{"formula": "Ca3Ni4B4N3", "sg": "No. 139", "xc": "DFT-r2SCAN", "nickel 3d occupation number per atom": 8.8, "mean energy of the filled nickel 3d states measured from the Fermi level [eV]": -2.47, "boron 2p occupation number per atom": 2.3, "mean energy of the filled boron 2p states measured from the Fermi level [eV]": -4.93, "nitrogen 2p occupation number per atom": 4.4, "mean energy of the filled nitrogen 2p states measured from the Fermi level [eV]": -4.56}
{"formula": "BOS", "sg": "No. 1", "xc": "r²SCAN+rVV10", "boron 2p occupation number per atom": 1.3, "mean energy of the filled boron 2p states measured from the valence band edge [eV]": -6.60, "oxygen 2p occupation number per atom": 4.7, "mean energy of the filled oxygen 2p states measured from the valence band edge [eV]": -6.07, "sulfur 3p occupation number per atom": 4.0, "mean energy of the filled sulfur 3p states measured from the valence band edge [eV]": -3.53}
{"formula": "SrUCl6", "sg": "No. 148", "xc": "r²SCAN+U", "uranium 6d occupation number per atom": 2.1, "uranium 5f occupation number per atom": 2.7, "mean energy of the filled uranium 5f states measured from the valence band edge [eV]": -0.74, "chlorine 3p occupation number per atom": 5.5, "mean energy of the filled chlorine 3p states measured from the valence band edge [eV]": -2.31}
{"formula": "Mn2GaC MAX phase", "xc": "DFT-r2SCAN", "carbon 2p occupation number per atom": 3.4, "mean energy of the filled carbon 2p states measured from the Fermi level [eV]": -5.38}